DFT results

crystal  symmetry  method  remark  AuAg2–CuAg2 mixing energy (Immm endmembers as reference) [meV per atom]
CuAuAg4  C2/m  EAM (force field)  doubtful: the cell and its end members may not have kept one structure  -6.701